Relaxed structures from a DFT study of Cu on Si's site at the threading edge (a-type) dislocation in SiC (P63mc)

They can include metastable forms and reference structures, such as a clean host or a free molecule. Learned potentials proposed many of the starting structures, and made any amorphous part.

The defect in the dipole's cell (C240CuSi239, charge -2, net moment 1 μB), relaxed in r2SCAN:
480
Lattice="13.9724 -16.1839 0.0157 16.7774 16.1839 -0.0009 0 0 10.0766" pbc="T T T"
Si 19.75 -5.756 0.016
Si 22.863 -5.732 0.017
Si 2.998 -3.271 0.005
Si 8.904 -3.326 0.009
Si 11.86 -3.197 0.007
Si 18.045 -3.058 0.013
Si 24.53 -3.035 0.016
Si 9.96 -0.524 0.005
Si 12.988 -0.45 0.006
Si 16.06 -0.397 0.013
Si 26.462 -0.398 0.016
Si 4.047 2.104 0.008
Si 7.664 2.095 0.021
Si 21.19 5.195 0.013
Si 21.283 -2.91 0.062
Si 4.8 -0.775 0.075
Si 7.11 -0.8 0.11
Si 19.194 -0.269 0.076
Si 23.298 -0.275 0.076
C 5.952 -3.473 1.849
C 14.839 -13.97 1.897
C 13.496 -11.275 1.895
C 16.627 -11.323 1.905
C 10.435 -11.235 1.887
C 9.003 -8.579 1.883
C 12.04 -8.598 1.891
C 15.116 -8.595 1.899
C 18.228 -8.588 1.905
C 21.332 -8.555 1.908
C 7.482 -6.002 1.877
C 10.505 -5.953 1.887
C 13.531 -5.904 1.895
C 16.614 -5.858 1.9
C 19.735 -5.773 1.912
C 22.877 -5.748 1.913
C 8.905 -3.357 1.885
C 3.011 -3.266 1.887
C 11.855 -3.222 1.895
C 14.89 -3.173 1.897
C 18.017 -3.082 1.902
C 24.558 -3.058 1.905
C 21.285 -2.999 1.919
C 7.288 -0.757 1.937
C 4.668 -0.689 1.924
C 1.823 -0.497 1.874
C 10.04 -0.544 1.886
C 12.992 -0.462 1.892
C 16.021 -0.408 1.901
C 26.499 -0.405 1.905
C 29.57 -0.445 1.898
C 19.057 -0.187 1.916
C 23.432 -0.21 1.916
C 4.108 2.09 1.893
C 7.523 2.057 1.902
C 10.803 2.213 1.893
C 13.915 2.289 1.884
C 25.507 2.342 1.876
C 28.511 2.255 1.889
C 16.9 2.375 1.869
C 22.618 2.536 1.858
C 19.775 2.562 1.853
C 5.825 4.804 1.891
C 8.99 4.881 1.9
C 12.119 4.972 1.891
C 15.179 5.027 1.883
C 18.173 5.103 1.876
C 21.187 5.147 1.882
C 24.204 5.054 1.878
C 10.469 7.674 1.893
C 13.564 7.7 1.888
C 16.612 7.718 1.883
C 19.648 7.698 1.88
C 22.723 7.659 1.879
C 21.194 10.22 1.875
C 18.167 10.333 1.883
C 12.037 10.399 1.889
C 15.126 10.381 1.885
C 16.8 13.032 1.886
C 13.734 13.066 1.886
Cu 21.274 -0.817 2.414
Si 13.196 -14.862 2.524
Si 11.916 -12.159 2.522
Si 15.014 -12.189 2.521
Si 10.502 -9.482 2.523
Si 13.564 -9.495 2.524
Si 16.669 -9.504 2.524
Si 19.791 -9.517 2.523
Si 5.944 -6.813 2.523
Si 9.002 -6.849 2.523
Si 12.031 -6.832 2.524
Si 15.095 -6.789 2.525
Si 18.208 -6.734 2.526
Si 21.314 -6.681 2.527
Si 7.452 -4.289 2.516
Si 4.44 -4.248 2.515
Si 10.423 -4.203 2.522
Si 13.417 -4.116 2.524
Si 16.515 -4.04 2.526
Si 26.084 -3.982 2.531
Si 19.721 -3.877 2.529
Si 22.863 -3.862 2.53
Si 5.97 -1.775 2.51
Si 8.728 -1.61 2.521
Si 3.179 -1.506 2.531
Si 11.588 -1.435 2.521
Si 14.598 -1.38 2.522
Si 17.736 -1.284 2.534
Si 24.794 -1.266 2.533
Si 27.958 -1.34 2.527
Si 5.726 0.963 2.467
Si 9.315 1.183 2.504
Si 2.363 1.251 2.502
Si 12.477 1.315 2.514
Si 15.525 1.37 2.516
Si 26.907 1.363 2.522
Si 18.466 1.499 2.508
Si 23.94 1.482 2.513
Si 4.213 3.906 2.498
Si 7.433 3.891 2.498
Si 10.612 4.017 2.509
Si 13.706 4.079 2.513
Si 16.729 4.136 2.513
Si 25.652 4.09 2.518
Si 22.667 4.24 2.529
Si 19.701 4.262 2.527
Si 8.932 6.722 2.513
Si 12.037 6.779 2.515
Si 15.106 6.803 2.516
Si 18.131 6.834 2.52
Si 24.237 6.777 2.522
Si 21.18 6.851 2.525
Si 19.657 9.417 2.521
Si 10.455 9.512 2.514
Si 13.569 9.493 2.516
Si 16.628 9.472 2.519
Si 18.251 12.081 2.52
Si 15.228 12.154 2.517
Si 17.04 14.806 2.514
Si 21.189 1.66 2.611
C 5.955 -1.86 4.327
C 13.245 -14.866 4.423
C 11.937 -12.167 4.418
C 15.031 -12.192 4.421
C 10.508 -9.492 4.415
C 13.57 -9.502 4.42
C 16.671 -9.508 4.427
C 19.791 -9.531 4.433
C 9.005 -6.856 4.406
C 5.941 -6.817 4.403
C 12.027 -6.845 4.416
C 15.085 -6.8 4.425
C 18.2 -6.745 4.434
C 21.314 -6.696 4.437
C 4.435 -4.272 4.388
C 7.454 -4.316 4.392
C 10.418 -4.227 4.405
C 13.392 -4.132 4.42
C 16.484 -4.054 4.432
C 26.115 -3.991 4.435
C 19.678 -3.903 4.447
C 22.908 -3.89 4.448
C 8.756 -1.685 4.402
C 3.221 -1.526 4.407
C 11.55 -1.461 4.416
C 14.557 -1.402 4.418
C 17.708 -1.303 4.422
C 24.822 -1.283 4.424
C 27.998 -1.35 4.423
C 5.659 1.048 4.412
C 9.285 1.18 4.421
C 2.4 1.256 4.414
C 12.419 1.304 4.418
C 15.463 1.354 4.414
C 26.957 1.354 4.417
C 18.422 1.473 4.401
C 23.968 1.46 4.405
C 21.181 1.753 4.382
C 4.215 3.916 4.409
C 7.422 3.865 4.413
C 10.595 4.005 4.414
C 13.681 4.065 4.413
C 16.709 4.119 4.41
C 25.666 4.078 4.414
C 19.67 4.29 4.403
C 22.691 4.269 4.405
C 8.925 6.706 4.417
C 12.031 6.769 4.415
C 15.099 6.792 4.412
C 18.118 6.84 4.405
C 24.245 6.788 4.407
C 21.177 6.856 4.402
C 19.654 9.412 4.4
C 10.462 9.5 4.42
C 13.578 9.483 4.415
C 16.633 9.47 4.407
C 15.255 12.147 4.41
C 18.269 12.074 4.401
C 17.087 14.792 4.41
C 21.293 -1.086 4.6
Si 14.863 -13.976 5.044
Si 10.438 -11.255 5.043
Si 13.504 -11.285 5.041
Si 16.631 -11.324 5.038
Si 9.004 -8.587 5.044
Si 12.04 -8.611 5.043
Si 15.115 -8.6 5.042
Si 18.229 -8.586 5.044
Si 21.332 -8.551 5.045
Si 7.479 -6.021 5.042
Si 10.5 -5.969 5.043
Si 13.521 -5.914 5.043
Si 16.607 -5.86 5.045
Si 19.739 -5.756 5.045
Si 22.875 -5.733 5.046
Si 5.948 -3.516 5.046
Si 8.896 -3.411 5.048
Si 3.034 -3.28 5.034
Si 11.831 -3.237 5.042
Si 14.865 -3.18 5.043
Si 18.001 -3.078 5.048
Si 21.289 -2.927 5.047
Si 4.782 -0.703 5
Si 12.946 -0.476 5.044
Si 29.614 -0.452 5.049
Si 16.005 -0.419 5.033
Si 26.512 -0.411 5.037
Si 23.29 -0.267 5
Si 19.204 -0.239 4.998
Si 7.52 2.019 5.038
Si 4.105 2.106 5.02
Si 10.783 2.206 5.037
Si 28.532 2.239 5.044
Si 13.889 2.269 5.039
Si 16.894 2.331 5.043
Si 25.505 2.3 5.045
Si 19.763 2.544 5.031
Si 22.615 2.52 5.033
Si 5.823 4.8 5.028
Si 8.982 4.864 5.026
Si 12.11 4.96 5.032
Si 15.172 5.006 5.036
Si 18.159 5.097 5.04
Si 21.183 5.126 5.032
Si 24.211 5.051 5.043
Si 22.719 7.647 5.04
Si 10.466 7.671 5.031
Si 13.564 7.691 5.035
Si 16.609 7.712 5.037
Si 19.645 7.686 5.038
Si 21.19 10.205 5.04
Si 18.174 10.326 5.036
Si 12.043 10.397 5.035
Si 15.134 10.377 5.036
Si 16.827 13.025 5.035
Si 13.758 13.066 5.033
Si 24.573 -3.052 5.05
Si 7.264 -1.007 5.093
Si 9.98 -0.56 5.062
Si 1.894 -0.504 5.054
C 14.856 -13.97 6.939
C 13.501 -11.272 6.931
C 16.625 -11.316 6.934
C 10.44 -11.239 6.929
C 9.01 -8.564 6.924
C 12.041 -8.592 6.93
C 15.115 -8.592 6.936
C 18.232 -8.591 6.943
C 21.334 -8.558 6.945
C 7.485 -5.989 6.917
C 10.497 -5.938 6.925
C 13.523 -5.898 6.934
C 16.612 -5.859 6.943
C 19.743 -5.764 6.947
C 22.869 -5.737 6.948
C 5.95 -3.495 6.907
C 3.031 -3.276 6.904
C 8.871 -3.342 6.914
C 11.821 -3.216 6.927
C 14.868 -3.171 6.935
C 5.127 -0.784 6.874
C 6.772 -0.806 6.888
C 2.02 -0.51 6.936
C 9.82 -0.547 6.94
C 12.896 -0.469 6.931
C 29.654 -0.45 6.938
C 15.948 -0.425 6.923
C 26.565 -0.416 6.928
C 18.989 -0.328 6.891
C 23.499 -0.326 6.896
C 4.104 2.109 6.923
C 7.599 2.087 6.934
C 10.818 2.226 6.932
C 28.533 2.249 6.932
C 13.903 2.284 6.929
C 16.898 2.344 6.928
C 25.516 2.314 6.929
C 19.757 2.586 6.902
C 22.644 2.577 6.9
C 5.834 4.788 6.929
C 9.005 4.895 6.921
C 12.123 4.981 6.925
C 15.179 5.024 6.924
C 18.165 5.119 6.919
C 24.216 5.078 6.922
C 21.186 5.187 6.903
C 10.47 7.681 6.928
C 13.567 7.705 6.926
C 16.611 7.729 6.921
C 19.644 7.717 6.914
C 22.725 7.683 6.916
C 21.191 10.23 6.913
C 18.173 10.343 6.916
C 12.04 10.403 6.93
C 15.134 10.39 6.924
C 16.83 13.036 6.919
C 13.755 13.072 6.924
C 18.006 -3.085 6.95
C 24.565 -3.055 6.952
C 21.281 -2.897 6.972
Si 4.572 -2.492 7.545
Si 13.346 -13.051 7.564
Si 16.515 -13.116 7.566
Si 11.989 -10.366 7.563
Si 15.08 -10.394 7.563
Si 18.229 -10.44 7.565
Si 8.968 -10.301 7.566
Si 7.49 -7.705 7.563
Si 10.525 -7.694 7.564
Si 13.569 -7.689 7.563
Si 16.663 -7.676 7.564
Si 19.774 -7.62 7.567
Si 22.874 -7.585 7.569
Si 5.953 -5.179 7.563
Si 8.964 -5.089 7.567
Si 11.973 -5 7.563
Si 15.029 -4.967 7.564
Si 18.136 -4.893 7.567
Si 24.467 -4.854 7.571
Si 21.297 -4.779 7.578
Si 7.339 -2.542 7.568
Si 10.253 -2.327 7.563
Si 13.272 -2.259 7.561
Si 16.35 -2.208 7.561
Si 26.218 -2.187 7.567
Si 19.52 -2.071 7.575
Si 23.027 -2.07 7.579
Si 3.746 0.338 7.564
Si 8.099 0.335 7.584
Si 0.54 0.443 7.556
Si 11.259 0.449 7.566
Si 14.337 0.5 7.56
Si 25.119 0.542 7.555
Si 28.177 0.479 7.564
Si 17.362 0.564 7.55
Si 20.127 0.898 7.557
Si 22.327 0.881 7.557
Si 5.844 2.922 7.566
Si 9.145 3.089 7.556
Si 12.307 3.187 7.557
Si 15.355 3.24 7.558
Si 27.064 3.177 7.564
Si 24.133 3.344 7.564
Si 18.273 3.381 7.562
Si 21.201 3.487 7.554
Si 7.395 5.769 7.551
Si 10.532 5.861 7.552
Si 13.629 5.914 7.555
Si 16.652 5.972 7.559
Si 19.663 5.996 7.56
Si 22.717 5.965 7.562
Si 21.186 8.515 7.559
Si 12.018 8.602 7.554
Si 15.095 8.616 7.556
Si 18.139 8.596 7.557
Si 19.719 11.162 7.556
Si 13.616 11.293 7.554
Si 16.691 11.267 7.555
Si 18.408 13.902 7.553
Si 15.355 13.961 7.552
C 8.959 -10.293 9.446
C 7.494 -7.687 9.443
C 5.958 -5.147 9.435
C 8.98 -5.071 9.45
C 4.516 -2.478 9.428
C 7.396 -2.502 9.435
C 3.558 0.364 9.433
C 8.292 0.371 9.441
C 11.36 0.471 9.449
C 17.476 0.595 9.445
C 20.418 0.896 9.439
C 22.041 0.883 9.439
C 27.036 3.197 9.447
C 15.39 3.266 9.444
C 24.104 3.349 9.431
C 18.311 3.391 9.429
C 21.207 3.54 9.418
C 16.664 5.982 9.444
C 19.667 6.019 9.439
C 22.723 5.987 9.439
C 21.192 8.531 9.441
C 15.094 8.624 9.449
C 18.136 8.607 9.445
C 19.707 11.169 9.445
C 16.677 11.276 9.449
C 18.361 13.913 9.445
C 15.315 13.969 9.448
C 14.42 -15.728 9.457
C 16.488 -13.108 9.469
C 13.315 -13.038 9.459
C 11.98 -10.354 9.455
C 15.072 -10.387 9.464
C 18.229 -10.446 9.471
C 10.527 -7.685 9.452
C 13.572 -7.679 9.46
C 16.667 -7.674 9.467
C 19.773 -7.622 9.472
C 22.875 -7.589 9.473
C 11.987 -4.984 9.457
C 15.044 -4.956 9.462
C 18.147 -4.888 9.469
C 24.457 -4.853 9.471
C 21.298 -4.794 9.475
C 10.3 -2.304 9.453
C 13.316 -2.243 9.458
C 16.39 -2.194 9.464
C 26.182 -2.18 9.468
C 19.566 -2.07 9.49
C 22.986 -2.072 9.491
C 14.415 0.521 9.454
C 28.107 0.492 9.459
C 25.012 0.565 9.45
C 5.848 2.877 9.464
C 9.174 3.103 9.463
C 12.342 3.204 9.455
C 7.396 5.764 9.458
C 10.542 5.869 9.457
C 13.641 5.927 9.451
C 12.017 8.608 9.454
C 13.603 11.298 9.45
Si 14.805 -13.965 10.083
Si 13.481 -11.265 10.082
Si 16.611 -11.311 10.084
Si 10.419 -11.231 10.08
Si 9.001 -8.562 10.082
Si 12.038 -8.585 10.081
Si 15.115 -8.583 10.082
Si 18.234 -8.584 10.083
Si 21.334 -8.548 10.086
Si 7.484 -5.971 10.082
Si 10.507 -5.932 10.082
Si 13.537 -5.884 10.082
Si 16.628 -5.842 10.083
Si 5.949 -3.433 10.064
Si 14.909 -3.149 10.083
Si 1.89 -0.499 10.067
Si 29.57 -0.44 10.087
Si 10.875 2.238 10.078
Si 13.967 2.298 10.075
Si 25.458 2.323 10.076
Si 28.478 2.256 10.081
Si 16.966 2.359 10.069
Si 19.834 2.564 10.078
Si 22.576 2.551 10.081
Si 5.835 4.787 10.068
Si 9.022 4.909 10.076
Si 12.146 4.992 10.074
Si 15.203 5.036 10.074
Si 18.195 5.114 10.078
Si 24.192 5.066 10.081
Si 10.475 7.691 10.073
Si 13.571 7.714 10.073
Si 16.618 7.729 10.076
Si 19.65 7.725 10.08
Si 22.727 7.688 10.081
Si 21.196 10.247 10.079
Si 18.163 10.345 10.077
Si 12.026 10.415 10.073
Si 15.121 10.396 10.074
Si 16.793 13.046 10.076
Si 13.716 13.084 10.073

The defect in the dipole's cell (C240CuSi239, charge -2, net moment 1 μB), relaxed in r2SCAN:
480
Lattice="13.9724 -16.1839 0.0157 16.7774 16.1839 -0.0009 0 0 10.0766" pbc="T T T"
Si 19.751 -5.75 0.023
Si 22.866 -5.73 0.022
Si 2.999 -3.274 0.005
Si 8.898 -3.327 0.009
Si 11.85 -3.195 0.008
Si 18.035 -3.055 0.015
Si 24.539 -3.031 0.027
Si 9.945 -0.521 0.005
Si 26.484 -0.392 0.018
Si 4.052 2.105 0.009
Si 7.656 2.098 0.021
Si 21.192 5.188 0.008
Si 16.797 13.045 0
Si 13.724 13.086 0
Si 21.288 -2.908 0.086
Si 4.797 -0.778 0.076
Si 7.103 -0.801 0.109
Si 19.182 -0.278 0.095
Si 23.321 -0.272 0.096
C 5.949 -3.477 1.849
C 22.647 2.548 1.844
C 19.759 2.557 1.841
C 14.851 -13.968 1.897
C 13.504 -11.272 1.895
C 16.631 -11.322 1.906
C 10.447 -11.229 1.886
C 9.006 -8.579 1.882
C 12.043 -8.596 1.891
C 15.117 -8.593 1.9
C 18.225 -8.587 1.907
C 21.331 -8.551 1.91
C 7.481 -6.005 1.877
C 10.502 -5.953 1.887
C 13.526 -5.903 1.895
C 16.607 -5.858 1.901
C 19.724 -5.777 1.919
C 22.885 -5.754 1.916
C 8.897 -3.356 1.885
C 3.012 -3.271 1.887
C 11.843 -3.22 1.896
C 14.873 -3.17 1.899
C 17.992 -3.076 1.907
C 21.272 -3.066 1.919
C 24.57 -3.053 1.915
C 7.276 -0.754 1.938
C 4.665 -0.692 1.924
C 1.832 -0.497 1.874
C 10.022 -0.54 1.884
C 12.96 -0.456 1.889
C 15.962 -0.402 1.888
C 26.55 -0.401 1.901
C 29.594 -0.443 1.896
C 23.564 -0.162 1.891
C 4.116 2.088 1.895
C 7.519 2.058 1.903
C 10.789 2.216 1.892
C 13.894 2.294 1.882
C 28.53 2.259 1.888
C 16.874 2.384 1.863
C 25.535 2.36 1.877
C 5.824 4.807 1.892
C 8.984 4.884 1.901
C 12.111 4.973 1.891
C 15.168 5.031 1.882
C 18.166 5.099 1.873
C 21.188 5.141 1.88
C 24.215 5.058 1.875
C 10.469 7.672 1.894
C 13.562 7.7 1.888
C 16.611 7.714 1.882
C 19.649 7.692 1.878
C 22.724 7.654 1.878
C 21.194 10.214 1.874
C 18.17 10.328 1.883
C 12.041 10.397 1.891
C 15.13 10.377 1.886
C 16.807 13.029 1.887
C 13.747 13.065 1.889
C 18.966 -0.184 1.951
Si 13.212 -14.86 2.523
Si 11.927 -12.157 2.521
Si 15.021 -12.187 2.521
Si 10.508 -9.48 2.522
Si 13.567 -9.493 2.524
Si 16.67 -9.503 2.525
Si 19.789 -9.514 2.525
Si 9.001 -6.85 2.523
Si 5.943 -6.818 2.522
Si 12.029 -6.831 2.524
Si 15.091 -6.789 2.525
Si 18.205 -6.734 2.528
Si 21.314 -6.676 2.53
Si 4.44 -4.254 2.515
Si 7.448 -4.292 2.516
Si 10.415 -4.204 2.522
Si 13.405 -4.117 2.525
Si 16.501 -4.044 2.526
Si 26.093 -3.983 2.534
Si 19.721 -3.873 2.537
Si 22.864 -3.866 2.538
Si 5.964 -1.78 2.51
Si 8.715 -1.609 2.522
Si 3.181 -1.511 2.531
Si 11.563 -1.434 2.52
Si 14.55 -1.379 2.518
Si 17.628 -1.283 2.523
Si 24.849 -1.254 2.53
Si 27.991 -1.339 2.527
Si 5.735 0.956 2.466
Si 9.301 1.186 2.504
Si 2.374 1.25 2.502
Si 12.454 1.319 2.512
Si 15.493 1.377 2.511
Si 26.931 1.367 2.519
Si 18.424 1.517 2.502
Si 23.978 1.488 2.508
Si 4.216 3.907 2.498
Si 7.429 3.894 2.499
Si 10.603 4.02 2.509
Si 13.693 4.084 2.513
Si 16.713 4.143 2.51
Si 25.67 4.097 2.517
Si 19.694 4.266 2.522
Si 22.681 4.25 2.527
Si 8.93 6.725 2.515
Si 12.034 6.78 2.516
Si 15.101 6.805 2.516
Si 18.129 6.832 2.518
Si 21.181 6.847 2.523
Si 24.242 6.778 2.521
Si 19.658 9.412 2.521
Si 10.459 9.508 2.516
Si 13.571 9.492 2.517
Si 16.63 9.469 2.519
Si 18.254 12.076 2.52
Si 15.236 12.151 2.518
Si 17.055 14.804 2.514
Si 21.208 1.774 2.613
Cu 20.563 -0.704 3.172
C 5.948 -1.866 4.327
C 13.261 -14.865 4.423
C 11.947 -12.166 4.417
C 15.038 -12.19 4.422
C 10.511 -9.491 4.414
C 13.572 -9.501 4.42
C 16.673 -9.504 4.428
C 19.791 -9.527 4.435
C 9.003 -6.86 4.406
C 5.941 -6.824 4.402
C 12.024 -6.845 4.416
C 15.081 -6.8 4.426
C 18.201 -6.734 4.437
C 21.317 -6.69 4.441
C 4.435 -4.28 4.388
C 7.449 -4.322 4.392
C 10.408 -4.229 4.405
C 13.379 -4.135 4.419
C 16.472 -4.059 4.432
C 26.141 -4.005 4.438
C 8.739 -1.685 4.402
C 3.223 -1.531 4.406
C 11.518 -1.461 4.415
C 14.489 -1.402 4.415
C 28.042 -1.354 4.423
C 17.529 -1.311 4.413
C 24.931 -1.297 4.425
C 5.668 1.043 4.413
C 9.269 1.182 4.421
C 2.41 1.254 4.414
C 12.395 1.307 4.417
C 15.428 1.361 4.412
C 26.98 1.354 4.416
C 18.356 1.529 4.395
C 23.996 1.453 4.404
C 21.181 1.761 4.358
C 4.218 3.916 4.409
C 7.418 3.867 4.414
C 10.586 4.007 4.414
C 13.67 4.069 4.413
C 16.689 4.135 4.408
C 25.677 4.079 4.413
C 19.667 4.279 4.399
C 22.696 4.253 4.404
C 8.923 6.708 4.419
C 12.031 6.766 4.416
C 15.096 6.795 4.411
C 18.119 6.834 4.403
C 21.178 6.845 4.4
C 24.246 6.781 4.406
C 19.656 9.403 4.399
C 10.476 9.484 4.423
C 13.586 9.478 4.416
C 16.637 9.464 4.407
C 15.269 12.14 4.411
C 18.275 12.067 4.401
C 17.105 14.788 4.411
C 19.697 -3.858 4.456
C 22.956 -3.938 4.456
C 21.792 -1.208 4.55
Si 18.908 -0.191 4.94
Si 14.874 -13.975 5.045
Si 10.446 -11.254 5.042
Si 13.511 -11.284 5.041
Si 16.636 -11.321 5.039
Si 9.006 -8.591 5.043
Si 12.042 -8.611 5.043
Si 15.116 -8.599 5.043
Si 18.231 -8.578 5.046
Si 21.33 -8.546 5.047
Si 7.477 -6.026 5.042
Si 10.496 -5.971 5.043
Si 13.516 -5.915 5.044
Si 16.603 -5.86 5.047
Si 19.745 -5.736 5.049
Si 5.945 -3.521 5.046
Si 8.887 -3.411 5.048
Si 3.036 -3.285 5.034
Si 11.818 -3.237 5.042
Si 14.846 -3.18 5.041
Si 17.978 -3.071 5.049
Si 4.778 -0.708 5
Si 12.903 -0.474 5.045
Si 15.908 -0.418 5.04
Si 26.566 -0.418 5.039
Si 23.435 -0.309 4.997
Si 7.512 2.021 5.038
Si 4.11 2.105 5.02
Si 10.765 2.21 5.037
Si 28.548 2.24 5.043
Si 13.861 2.275 5.038
Si 25.526 2.3 5.043
Si 16.842 2.363 5.045
Si 19.748 2.534 5.031
Si 22.636 2.497 5.033
Si 5.822 4.804 5.029
Si 8.975 4.868 5.027
Si 12.101 4.962 5.033
Si 15.157 5.016 5.035
Si 24.218 5.044 5.042
Si 18.154 5.094 5.038
Si 21.186 5.114 5.03
Si 22.72 7.64 5.039
Si 10.469 7.666 5.033
Si 13.563 7.691 5.035
Si 16.61 7.708 5.037
Si 19.647 7.679 5.037
Si 21.191 10.199 5.039
Si 18.178 10.32 5.036
Si 12.054 10.389 5.037
Si 15.14 10.372 5.037
Si 16.836 13.021 5.035
Si 13.778 13.062 5.034
Si 22.896 -5.753 5.051
Si 24.613 -3.063 5.052
Si 21.398 -2.943 5.074
Si 7.25 -1.002 5.091
Si 9.958 -0.558 5.063
Si 1.902 -0.506 5.055
Si 29.638 -0.454 5.051
C 18.967 -0.327 6.843
C 14.867 -13.968 6.939
C 13.508 -11.27 6.931
C 16.629 -11.313 6.934
C 10.448 -11.237 6.928
C 9.01 -8.568 6.923
C 12.043 -8.591 6.93
C 15.116 -8.59 6.936
C 18.232 -8.586 6.945
C 21.333 -8.554 6.947
C 7.483 -5.994 6.916
C 10.494 -5.939 6.925
C 13.519 -5.897 6.934
C 16.609 -5.855 6.945
C 5.947 -3.498 6.907
C 3.032 -3.281 6.904
C 8.865 -3.344 6.914
C 11.812 -3.215 6.926
C 14.856 -3.167 6.933
C 17.994 -3.078 6.95
C 5.124 -0.786 6.874
C 6.765 -0.807 6.889
C 2.029 -0.511 6.937
C 9.804 -0.545 6.94
C 12.872 -0.465 6.932
C 15.915 -0.417 6.928
C 26.597 -0.414 6.929
C 29.673 -0.45 6.939
C 23.55 -0.325 6.906
C 4.109 2.11 6.924
C 7.591 2.089 6.934
C 10.804 2.229 6.932
C 13.886 2.289 6.929
C 25.531 2.316 6.926
C 28.547 2.252 6.932
C 16.88 2.351 6.928
C 19.756 2.573 6.899
C 22.647 2.563 6.898
C 5.833 4.792 6.931
C 9 4.898 6.922
C 12.116 4.982 6.925
C 15.171 5.027 6.924
C 18.163 5.113 6.917
C 24.219 5.071 6.92
C 21.187 5.177 6.9
C 10.47 7.68 6.93
C 13.566 7.704 6.927
C 16.612 7.724 6.92
C 19.646 7.71 6.913
C 22.725 7.676 6.915
C 21.192 10.224 6.913
C 18.175 10.337 6.916
C 12.046 10.4 6.933
C 15.139 10.386 6.925
C 16.837 13.033 6.919
C 13.767 13.07 6.925
C 19.743 -5.756 6.95
C 22.875 -5.741 6.954
C 24.582 -3.057 6.956
C 21.294 -2.898 6.986
Si 4.571 -2.495 7.545
Si 17.335 0.571 7.549
Si 20.13 0.875 7.535
Si 21.204 3.476 7.548
Si 16.521 -13.114 7.567
Si 13.356 -13.049 7.564
Si 11.994 -10.364 7.563
Si 15.084 -10.391 7.563
Si 18.23 -10.434 7.566
Si 8.972 -10.305 7.564
Si 7.49 -7.71 7.562
Si 10.525 -7.696 7.564
Si 13.57 -7.688 7.564
Si 16.662 -7.673 7.566
Si 19.774 -7.613 7.569
Si 22.875 -7.583 7.574
Si 5.952 -5.182 7.563
Si 8.961 -5.091 7.566
Si 11.968 -4.999 7.562
Si 15.024 -4.965 7.564
Si 18.133 -4.89 7.569
Si 24.474 -4.854 7.575
Si 21.302 -4.779 7.588
Si 7.335 -2.542 7.568
Si 10.244 -2.326 7.563
Si 13.259 -2.255 7.561
Si 16.334 -2.204 7.563
Si 26.234 -2.184 7.571
Si 19.517 -2.074 7.563
Si 23.051 -2.065 7.593
Si 3.749 0.338 7.565
Si 8.087 0.337 7.584
Si 0.551 0.445 7.557
Si 11.239 0.452 7.567
Si 14.308 0.508 7.563
Si 25.153 0.545 7.563
Si 28.198 0.481 7.567
Si 22.345 0.86 7.551
Si 5.842 2.926 7.567
Si 9.134 3.093 7.556
Si 12.292 3.191 7.557
Si 15.338 3.246 7.56
Si 27.077 3.179 7.563
Si 24.142 3.335 7.559
Si 18.268 3.375 7.557
Si 7.392 5.775 7.553
Si 10.527 5.863 7.554
Si 13.622 5.916 7.555
Si 16.648 5.969 7.558
Si 19.663 5.989 7.558
Si 22.72 5.958 7.56
Si 21.187 8.51 7.559
Si 12.017 8.602 7.557
Si 15.095 8.614 7.557
Si 18.14 8.591 7.556
Si 19.721 11.158 7.556
Si 13.622 11.292 7.556
Si 16.694 11.264 7.555
Si 18.412 13.901 7.554
Si 15.365 13.962 7.553
C 8.964 -10.295 9.445
C 7.494 -7.691 9.442
C 5.957 -5.151 9.434
C 8.977 -5.072 9.45
C 4.515 -2.481 9.428
C 7.392 -2.502 9.436
C 3.562 0.366 9.433
C 8.281 0.374 9.441
C 11.343 0.475 9.448
C 17.461 0.593 9.447
C 25.041 0.574 9.444
C 20.415 0.877 9.435
C 22.047 0.871 9.436
C 27.05 3.2 9.446
C 15.375 3.268 9.443
C 24.113 3.345 9.427
C 18.305 3.385 9.424
C 21.207 3.531 9.413
C 16.661 5.977 9.443
C 19.667 6.012 9.437
C 22.724 5.981 9.437
C 21.193 8.525 9.44
C 15.094 8.621 9.449
C 18.137 8.601 9.444
C 19.708 11.165 9.445
C 16.68 11.274 9.449
C 18.366 13.912 9.445
C 15.323 13.97 9.449
C 14.433 -15.725 9.457
C 16.496 -13.105 9.47
C 13.327 -13.034 9.458
C 11.986 -10.351 9.454
C 15.077 -10.383 9.465
C 18.231 -10.441 9.472
C 10.528 -7.685 9.451
C 13.572 -7.676 9.46
C 16.666 -7.67 9.468
C 19.772 -7.617 9.474
C 22.875 -7.589 9.476
C 11.983 -4.983 9.457
C 15.039 -4.952 9.463
C 18.143 -4.883 9.472
C 24.461 -4.851 9.476
C 21.3 -4.794 9.478
C 10.292 -2.302 9.453
C 13.304 -2.238 9.458
C 16.375 -2.189 9.464
C 26.193 -2.176 9.472
C 19.556 -2.064 9.492
C 22.997 -2.068 9.506
C 14.391 0.529 9.452
C 28.128 0.497 9.458
C 5.848 2.88 9.464
C 9.165 3.106 9.463
C 12.329 3.208 9.455
C 7.393 5.768 9.46
C 10.537 5.87 9.458
C 13.634 5.928 9.451
C 12.017 8.608 9.456
C 13.607 11.298 9.452
Si 14.816 -13.963 10.083
Si 13.489 -11.263 10.082
Si 16.615 -11.308 10.085
Si 10.428 -11.23 10.08
Si 9.003 -8.565 10.081
Si 12.04 -8.584 10.081
Si 15.116 -8.58 10.083
Si 18.235 -8.579 10.086
Si 21.333 -8.543 10.089
Si 7.483 -5.974 10.081
Si 10.504 -5.932 10.082
Si 13.534 -5.883 10.082
Si 16.625 -5.839 10.084
Si 5.947 -3.436 10.064
Si 14.897 -3.147 10.084
Si 1.897 -0.499 10.068
Si 12.965 -0.446 10.081
Si 16.03 -0.393 10.081
Si 29.585 -0.438 10.087
Si 10.861 2.242 10.077
Si 13.948 2.303 10.073
Si 25.475 2.324 10.076
Si 28.493 2.259 10.08
Si 16.95 2.362 10.064
Si 22.585 2.544 10.065
Si 19.831 2.554 10.059
Si 5.834 4.792 10.069
Si 9.016 4.912 10.076
Si 12.137 4.995 10.074
Si 15.194 5.038 10.073
Si 18.191 5.11 10.074
Si 24.198 5.062 10.077
Si 10.473 7.692 10.075
Si 13.568 7.715 10.074
Si 16.617 7.726 10.075
Si 19.65 7.72 10.079
Si 22.728 7.682 10.079
Si 21.196 10.242 10.078
Si 18.164 10.341 10.077
Si 12.029 10.417 10.075
Si 15.123 10.395 10.075
